First-principles data

HSE06@PBE predicts that Br₆CdCs₂Pb [P4/mmm, no. 123] (superlattice period 2 + 2) has a calculated energy band gap of 0.91 eV.

GW (G0W0 from PBE) gives WZ AlAs a calculated energy band gap of 2.36 eV. Measurements on AlAs (F-43m) find a band gap of 2.16 eV (298 K).